Calculated properties

gas-phase dissociative ionization e⁻ + AlMe2(AsH3) → AlMe2 + AsH3⁺ + 2 e⁻
functional: B2GP-PLYP-D3(BJ)//ωB97X-D3(BJ)
remark: not checked against measurements
thermochemical threshold at 0 K: 9.96 eV

bare Cu(111), reaction Hf(NMe2)4 → C8H23HfN4* + H* (by C-H scission; Hf(NMe2)4 = tetrakis(dimethylamido)hafnium) at a full inhibitor layer of 1,3-dimethylimidazol-2-ylidene (bound by IMe → C5H7N2* + ½ H2; 3.4 per nm²), 1.48 nm² cell, gas at 10 Pa
functional: transition-state theory on r²SCAN+rVV10
remark: not checked against measurements; a product has no bond to the surface, and might desorb; assumes that the H is carried off; its electronic state is in doubt; the inhibitors move aside, over an unknown barrier; with estimated vibrations
log₁₀ of the net reaction rate per surface site (s⁻¹) at 150 °C, side reactions ignored: -18.7
log₁₀ of the net reaction rate per surface site (s⁻¹) at 250 °C, side reactions ignored: -16.1
log₁₀ of the net reaction rate per surface site (s⁻¹) at 350 °C, side reactions ignored: -14.4

gaseous GaF3(CO), name: carbonyltrifluorogallium
functional: binary-encounter-Bethe (BEB) theory on Hartree-Fock orbitals with an ωB97M-V threshold
remark: not checked against measurements; its ionization threshold is unsure
electron-impact ionization rate constant (Maxwellian EEDF, Te = 2 eV): 1.4e-17 m³/s
electron-impact ionization rate constant (Maxwellian EEDF, Te = 3 eV): 2.6e-16 m³/s
electron-impact ionization rate constant (Maxwellian EEDF, Te = 5 eV): 3.3e-15 m³/s
electron-impact ionization rate constant (Maxwellian EEDF, Te = 10 eV): 2.9e-14 m³/s

the aqueous cleavage of the Si-O bond of Si(OSiH3)2(NH2)-OSiH3 (a cluster model of silicon oxynitride) by F⁻, 3 further explicit waters, etchant at 1 mol/L, associative path
functional: ωB97M-V/C-PCM//B3LYP-D4
remark: this method missed its lab check
ΔG of the reactant complex vs. separated reactants (25 °C): 46.0 kJ/mol
Gibbs energy of the addition intermediate at 25 °C measured from the isolated reactants: 21.7 kJ/mol
Gibbs free energy of TS2 (Si–O bond cleavage) relative to the separated reactants at 25 °C: 73.9 kJ/mol
G(product complex) − G(separated reactants) at 25 °C: 9.9 kJ/mol

amorphous SiO₂ surface with an OH density of 4.1 nm⁻², HfCl4 adsorbed on a full inhibitor layer of trimethoxy(phenyl)silane (bound by SiPh(OMe)3 + H* → SiC8H11O2* + CH4O; 2.1 per nm²), in-plane cell area 1.45 nm², pressure of the gas 10 Pa
functional: transition-state theory on r²SCAN+rVV10
remark: not checked against measurements; one patch of a glass that a learned potential made; the slab has a lower form; with estimated vibrations
lg θeq for molecular adsorption at 250 °C, with no reactions considered: -0.6

gas-phase formation of AlH(CH₃)₂ and AlH₂Cl from Al(CH₃)₂Cl and AlH₃ via ligand exchange
functional: collision-limit rate theory on PW6B95-D3(BJ)//ωB97X-D3(BJ)
remark: not checked against measurements; no saddle was found, and the real rate may be far lower; the pair may be trapped as a complex
log10 k∞ at 100 °C (upper limit, k∞ in cm³ molecule⁻¹ s⁻¹): -10.0
log10 k∞ at 200 °C (upper limit, k∞ in cm³ molecule⁻¹ s⁻¹): -9.8
log10 k∞ at 300 °C (upper limit, k∞ in cm³ molecule⁻¹ s⁻¹): -9.6
log10 k∞ at 400 °C (upper limit, k∞ in cm³ molecule⁻¹ s⁻¹): -9.5

alpha-quartz GeO2 (P3121), vacancy of Ge, charge -1, spin 1/2, about C1 symmetry, nucleus: O with 1 Ge at 1.77 Å, with the most spin
functional: HSE06
remark: this charge is never the stable one
¹⁷O A_iso: -35.9 MHz
oxygen-17 anisotropic hyperfine constant b, defined by A∥ = a + 2b: -139 MHz
quadrupolar coupling constant χ of oxygen-17: -14.8 MHz
quadrupole asymmetry parameter: 0.86
site spin magnetisation (Voronoi-cell integration): 0.960 electrons
Ns↑ − Ns↓ in the atom's PAW sphere: 0.012 electrons

the gas-phase dissociative ionization e⁻ + SnMe(CF3) → SnMe⁺ + CF3 + 2 e⁻
functional: r²SCAN-D4//ωB97X-D3(BJ)
remark: not checked against measurements
thermochemical threshold at 0 K: 9.15 eV

wurtzite-structure Al₀.₇₅Sc₀.₂₅N with 6.25% anion-site occupancy by oxygen and 2.08% charge-compensating metal-site vacancies, (0001) film, equibiaxial strain -2%, one SQS realization (Al₃₅Sc₁₂N₄₅O₃), single polarization domain
functional: LDA
remark: the same calculation in r2SCAN+rVV10 missed its lab check
effective d33 of a film clamped by its substrate, along the film normal: 6.04 pm/V

h-BN-like GaN with 6.25% Hf and 2.08% compensating vacancies on the cation sublattice, constrained to be planar, fully relaxed, single Ga₄₄Hf₃N₄₈ SQS
functional: r²SCAN+rVV10
V/N_cation: 22.60 Å³
ratio of the c to the a lattice parameter: 1.424

pre-reaction complex of the gas-phase protolysis MoCl₄ + CH₃CH(CH₃)OH → Mo(CH₃CH(CH₃)O)Cl₃ + HCl, total spin 1
functional: ωB97X-D3(BJ)
distance between the Mo and Cl atoms whose bond is broken in the reaction: 2.26 angstrom
MBO(Mo–Cl) for the bond broken during the reaction: 1.01
distance between the H and O atoms whose bond is broken in the reaction: 0.97 angstrom
MBO(H–O) for the bond broken during the reaction: 0.94
r_Mo–O (bond formed during the reaction): 2.22 angstrom
Mayer bond order of the new Mo–O bond made by the reaction: 0.25

hydroxylated wurtzite ZnO(0001), with 5.6 bridging OH per nm², reaction SiMe3(NMe2) → SiMe3* + NMe2* (SiMe3(NMe2) = (dimethylamino)trimethylsilane), 1.08 nm² cell
functional: optB88-vdW//r²SCAN+rVV10
remark: not checked against measurements; other bonds change too; the polar slab has an unscreened field
reaction energy from the separated reactants to the adsorbed products, with the surface annealed: -1.82 eV

freestanding 2H-phase WSe₂ monolayer with one Se atom replaced by Cl under 4% in-plane biaxial tension
functional: r²SCAN+rVV10
q at EF = E_VBM + Eg/2: 1 e

non-crystalline Al₂O₃ with an areal fluorine density of 7.2 atoms nm⁻², MoF6 adsorbed, cell footprint 1.11 nm²
functional: r²SCAN+rVV10
remark: a lower, reacted state exists; includes a rearrangement of the surface; one patch of a glass that a learned potential made; the slab has a lower form
closest approach of the molecule's F to any surface Al atom: 1.74 angstrom
closest approach of the molecule's Mo to any surface O atom: 1.87 angstrom
percentage elongation of the most stretched Mo-F bond of the adsorbate: 18 %
Bader net charge of the adsorbate: -0.55 e

aqueous conversion of [Sc(H2PO4)(H2O)5]²⁺ (octahedral, singlet, ligand bound by 1 phosphoryl O, protonated at phosphoryl O ×2) to [Sc(H2PO4)(H2O)6]²⁺ (capped trigonal prismatic, singlet, ligand bound by 1 phosphoryl O, protonated at phosphoryl O ×2), balanced by liquid water; ligand, in any protonation state: phosphate
functional: r²SCAN-D4/SMD//B3LYP-D4 with no outer waters
remark: not checked against measurements
change in standard Gibbs free energy at 25 °C: 5.2 kJ/mol

180° ferroelectric domain wall lying in the (101̄0) plane of wurtzite Al₀.₇₅₀Yb₀.₂₅₀N, IDB*-type inversion domain wall (zigzag), one random occupation of a 216-site cell
functional: r²SCAN+rVV10
mean bond distance around Al atoms in the domain interior: 1.917 angstrom
mean bond distance around Yb atoms in the domain interior: 2.203 angstrom
mean Al bond length at the domain wall: 1.907 angstrom
mean Yb bond length at the domain wall: 2.219 angstrom

gaseous W(PF3), name: (trifluorophosphine)tungsten
functional: r²SCAN-D4//ωB97X-D3(BJ)
remark: not checked against measurements; a ground state's spin is unsure; lacks the spin-orbit correction
anion VDE: 1.88 eV

reaction MoCp(CO)2* → Mo(CO)2* + (Cp)* on Mo(110) precovered with 11.4 O per nm², 1.75 nm² of surface per periodic cell
functional: optB88-vdW//rev-vdW-DF2
remark: this method puts whole depositions too far uphill; the layer rearranges into a higher form than its reference, and a lower one may exist; the layer has a lower arrangement that the search missed
ΔE of reaction with adsorbates at infinite separation: 1.58 eV

gas-phase dissociative electron attachment e⁻ + pyrrolidine → C4H8N⁻ (SMILES [CH]1CCCN1) + H
functional: B2GP-PLYP-D3(BJ)//ωB97X-D3(BJ)
remark: not checked against measurements
thermochemical threshold at 0 K: 4.13 eV

p(2×2)-O/Ir(111) (0.25 ML, fcc hollow), C atom (bonded to 2 F and C, and to O of the surface) of intact adsorbed hexafluorobutadiene, adsorbate coverage of 0.98 per nm²
functional: PBEsol ΔSCF on r²SCAN+rVV10 geometries
remark: not checked against measurements; at best metastable, as a reacted form is lower; a bond of the surface opens
C 1s core-level shift relative to C bonded to 2 F and one C in gas-phase C₄F₆ after adding the work function of the adsorbate-free surface: -0.99 eV

bare ruthenium(0001), reaction [C6H17N2Si]* + Ru(PhEt)(Et-chd) → [C6H17N2Si]Ru(PhEt)* + Et-chd (Ru(PhEt)(Et-chd) = (1-ethyl-1,4-cyclohexadiene)(ethylbenzene)ruthenium) at a full inhibitor layer of bis(dimethylamino)dimethylsilane (bound by SiMe2(NMe2)2 → SiC6H17N2* + ½ H2; 1.9 per nm²), cell footprint 1.57 nm²
functional: optB88-vdW//r²SCAN+rVV10
remark: not checked against measurements; the separated products may be too high
reaction energy to the fully separated products, referenced to the separated reactants: 1.77 eV

a-In-Zn-O (cation ratio In:Zn = 1:3), O atom (bonded to 1 In and 3 Zn; 3.37 Å from the defect) at interstitial H (charge -1; as H on metal; nearest metals Zn at 1.7 Å, Zn at 1.7 Å, Zn at 2.9 Å, In at 2.9 Å and Zn at 3.1 Å)
functional: LAK on r²SCAN geometries
remark: such values missed their lab check; a learned potential made the glass; usually not the lowest form at this charge
¹⁷O NMR quadrupolar coupling parameter C_Q: 1.74 MHz

SiH₂Cl₂ adsorbed on Si(100)-(2×1) with one OH and one H per dimer, all OH on the same side of the row, associative (non-dissociative) adsorption at 0.85 nm⁻²
functional: HSE06-D3//r²SCAN+rVV10
remark: not checked against measurements
adsorption energy E_ads (negative = exothermic): -0.56 eV

clean (110)-oriented NiAl surface, F atom (in F5W; bonded to W, and to Al of the surface; F-W 2.12 Å, F-surface Al 1.83 Å) of reacted WF6 (split into F5W (on Al and Ni) and F (on Al)), adsorbate coverage of 1.08 per nm²
functional: r²SCAN ΔSCF on r²SCAN+rVV10 geometries
remark: not checked against measurements; other products may be lower
F 1s BE shift (after adding the work function of the surface without adsorbates, reference: F attached to W in WF₆ vapor): -3.58 eV
initial-state component of the F 1s binding energy shift with respect to F bound to W in gaseous WF₆, vacuum-referenced by adding the adsorbate-free surface's work function: -1.17 eV
F 1s final-state shift (screening part only) vs. W-bonded F in WF₆(g), after adding the adsorbate-free surface work function: -2.41 eV

Cl⁻ formation from gaseous C₂HCl₃ by electron-induced ion-pair dissociation, leaving CHClCCl⁺, parent molecule: trichloroethylene
functional: CCSD(T)//ωB97X-D3(BJ)
remark: not checked against measurements
thermochemical threshold at 0 K: 8.97 eV

otherwise H-terminated GaN(0001), reaction NH2* + H* → NH3(g) (recombinative desorption) at two neighbouring top atoms (Sc-NH2 and Ga-H), θ_H = 0.75 ML, cell area 1.05 nm²
functional: ωB97M-V//r²SCAN+rVV10
remark: not checked against measurements; the surface rearranged as it relaxed
ΔE to the non-interacting products (reaction energy): 3.34 eV
surface reaction energy excluding product desorption: 1.72 eV
desorption energy of the gaseous product: 1.62 eV

bare TiN(100), reaction SiMe2Cl2 → SiMe2Cl* + Cl* (SiMe2Cl2 = dichlorodimethylsilane), 1.16 nm² cell, gas at 10 Pa
functional: transition-state theory on r²SCAN+rVV10
remark: this method missed its lab check on sticking probabilities; a lower path may exist
activation energy for reaction out of the adsorbed state from the Arrhenius equation at 250 °C: 0.20 eV
log10 of the forward prefactor in s⁻¹ at 250 °C, with the adsorbed state as the initial state: 12.8
log10 k_fwd (k_fwd in s⁻¹, adsorbed reactant) at 250 °C: 10.9
log10 of the backward rate constant (s⁻¹) at 250 °C: 9.2
log10 of the one-way (forward) rate per site in s⁻¹ at 250 °C, with no reverse reaction: 4.3

gaseous BiI2⁺, singlet, cation of: bismuth diiodide
functional: ωB97X-D3(BJ)
harmonic frequency 1 of 3 (lowest to highest): 66 1/cm
harmonic frequency 2 of 3 (lowest to highest): 226 1/cm
harmonic frequency 3 of 3 (lowest to highest): 227 1/cm

GaN (space group P63mc) doped with 2.7×10²¹ cm⁻³ Zn (6.25% of the Ga sublattice), neutral dopants in a periodic supercell, undoped r2SCAN lattice parameters, without SOC
functional: r2SCAN
remark: the same calculation in HSE06 missed its lab check
theoretical energy gap change due to doping, between the band edges of host character: -0.144 eV

one extra H2O molecule (intact or dissociated into two OH groups) in amorphous In-Ga-Zn-O (In:Ga:Zn = 1:2:1), at a site beside a void where it rests at charge 0 as two hydroxyls, with O bonded to Ga at 1.92 Å, Ga at 2.03 Å, and O bonded to Ga at 1.92 Å, Ga at 2.03 Å, Fermi level at the conduction band minimum, against water vapour
functional: HISS
remark: a learned potential made the glass; not checked against measurements, and a related check on crystals missed; without dispersion; one site in one model; includes a lasting rearrangement of the glass
formation energy of the defect in the 0 charge state: -0.79 eV

HexSH adsorbed on bare β-Mo2N(001), coverage 0.69 per nm², intact
functional: r²SCAN+rVV10
remark: the surface is metastable, as it has a lower form; at best metastable, as a reacted form is lower in r2SCAN+rVV10
Bader net charge on the adsorbed molecule or its fragments: -0.09 e
work function change upon adsorption: -0.82 eV

bare C54 TiSi₂(001) surface, reaction BuPO3H2 → C4H10O3P* + H* (by C-H scission; BuPO3H2 = butylphosphonic acid), cell footprint 1.57 nm²
functional: RPBE//r²SCAN+rVV10
remark: r2SCAN+rVV10 missed its lab check on barriers; other bonds change too; the slab has a lower form
activation energy from the adsorbed state: 1.52 eV
ETS − E(separated reactants): 0.51 eV